GGA-PBEsol predicts that rhombohedral titanium tin nitride Ti2SnN (space group R-3m) has an elastic Debye temperature of 418.1 K.
GGA-PBEsol predicts that monoclinic SrOF (space group C2/m) has an elastic Debye temperature of 374.2 K.